MACE-MPA-0 (machine-learned potential) predicts that Ba1 F6 Pb1 (space group R$\bar{3}$m) has a lowest optical phonon frequency at Γ (imaginary shown as negative) of 24.53 cm-1.
DFT-PBEsol predicts that NbCo2Sn (space group Fm-3m) has a lowest optical phonon frequency at Γ (imaginary shown as negative) of 109.2 cm-1.
MACE-MPA-0 (machine-learned potential) gives Al1 Ga1 In1 P3 (space group Cc) a Voigt–Reuss–Hill shear modulus of 39.72 GPa, a Young's modulus (Voigt–Reuss–Hill average) of 102.8 GPa, a Hill-averaged Poisson ratio of 0.294, a Vickers hardness predicted by an empirical model of 5.997 GPa, an isotropic aggregate V$_{P}$ of 6.050 km s⁻¹ and an isotropic aggregate V$_{S}$ of 3.269 km s⁻¹.
hybrid DFT (HSE06) gives Mo3 Pt2 Ta3 (space group R32) a calculated energy gap of 0.00 eV.
HISS+SOC gives ordered Cs$_{0.4}$Li$_{0.6}$At (space group C2/m) a calculated E$_{g}$^dir of 3.085 eV.
DFT (r2SCAN) gives Co1 Cu7 (space group Fmmm) an E$_{form}$ of 0.06 eV atom⁻¹.
DFT-PBEsol gives β-BiTaO$_{4}$ a static relative permittivity of 56.3. As measured, BiTaO4 (phase not stated) has a static permittivity of 43.5 (ceramic, microwave frequency).
hybrid DFT (HSE06) gives Ga1 O2 S1 Y1 (space group P4mm) an atomic volume of 15.4 A^3/atom.